According to SCAN, CaAg3 (space group I4/mmm) has a density of states within about 0.2 eV of the Fermi level of 0.396 states/eV per atom and a mean Fermi velocity of 8.273 10⁵ m/s.
According to AM05, ordered PtGe0.5Si0.5 (space group P21/m, no. 11) (+1% equibiaxial strain in (001), other strain components zero) has a density of states within about 0.2 eV of the Fermi level of 0.253 states/eV per atom, an energy relative to the unstrained cell of 3.755 meV/atom and a mean in-plane stress, positive in tension of 3.702 GPa.
According to r2SCAN, B1 lanthanum arsenide (-1.2% (001) biaxial strain) (remark: doubtful) has a density of states within about 0.2 eV of the Fermi level of 0.041 states/eV per atom.
At the PBEsol level, CrMnB8 (space group C2/m, no. 12) (+0.5% (001) biaxial strain) shows a density of states within about 0.2 eV of the Fermi level of 0.187 states/eV per atom, a spin polarisation near the Fermi level of 31.84 %, a largest spin moment on one atom of 0.539 μB, an energy relative to the unstrained cell of 0.560 meV/atom and a mean in-plane stress, positive in tension of 2.968 GPa.